First-principles data

compound	functional	remark	result
R-3m SrSn2As2(0001) on I222 Ag2BaSnS4(100)	r2SCAN+rVV10	this method failed a lab check: work of separation	work of separation 0.332 J/m²
orthorhombic silicon disulfide (010)/t-ZrO2(001) stack	r2SCAN+rVV10 with HSE06 band edges	-	valence offset (film less substrate) 1.84 eV; conduction offset (film less substrate) 0.0216 eV
monolayer PtSe2 on Au(100)	r2SCAN+rVV10 with HSE06 band edges	this method failed a lab check: a barrier's change between two contacts, against spectra	electron barrier 0.890 eV; hole barrier 0.851 eV
rhombohedral strontium nitride iodide (0001)/cubic germanium(100)	r2SCAN+rVV10	-	work of separation 0.375 J/m²; shortest distance across 2.83 Å; interface dipole -0.459 eV
cubic calcium(110) deposited on cubic Li2AgSb(110)	r2SCAN+rVV10 with HSE06 band edges	this method failed a lab check: a barrier's change between two metals on one substrate	electron barrier 0.793 eV; hole barrier -0.128 eV
face-centered cubic aluminum(111)/rhombohedral RbTbS2(10-14)	r2SCAN+rVV10	-	shortest distance across 2.36 Å; interface dipole 1.24 eV
hexagonal titanium(0001)/monoclinic manganese phosphorus trisulfide (001)	r2SCAN+rVV10	this method failed a lab check: work of separation	work of separation 4.22 J/m²
Fd-3m Lu2Sn2O7(110) on Fm-3m PbS(110)	r2SCAN+rVV10	-	work of separation 0.604 J/m²; shortest distance across 2.32 Å; interface dipole 0.0847 eV
tetragonal Ta3B2(110) deposited on silica(101) (P4_12_12)	r2SCAN+rVV10 with HSE06 band edges	this method failed a lab check: a barrier's change between two metals on one substrate	electron barrier 2.27 eV; hole barrier 5.28 eV
tetragonal TiAlN2(110) [rock salt (100)]/cubic cadmium sulfide (110), lattice match 2	r2SCAN+rVV10	this method failed a lab check: work of separation	work of separation 0.764 J/m²
FeB-type zirconium monogermanide (010)/cubic lead selenide (100)	r2SCAN+rVV10	this method failed a lab check: work of separation	work of separation 1.17 J/m²
hexagonal niobium disilicide	r²SCAN	-	energy given off on taking up solid Al 0.11 eV per Al atom; mass that the first step takes up as Al 54.3 %
orthorhombic scandium monosilicide (010) deposited on tetragonal palladium(II) selenide (100)	r2SCAN+rVV10 with HSE06 band edges	this method failed a lab check: a barrier's change between two metals on one substrate	electron barrier 0.226 eV; hole barrier 0.683 eV
rhombohedral magnesium cyanamide (01-12)/orthorhombic SrCaSn(100) stack	r2SCAN+rVV10 with HSE06 band edges	-	valence offset (film less substrate) -3.73 eV; conduction offset (film less substrate) 0.681 eV
RuAl(110) on LaScO3(001) (orthorhombic perovskite structure)	r2SCAN+rVV10	this method failed a lab check: a work of adhesion's change between two substrates	work of separation 1.63 J/m²; work of adhesion (at most twice the metal's surface energy) 1.63 J/m²; contact angle 113 degrees
Fd-3m ZnAl2O4(110) on Fd-3m Ge(110)	r2SCAN+rVV10	-	work of separation 1.24 J/m²; shortest distance across 1.92 Å; interface dipole -0.161 eV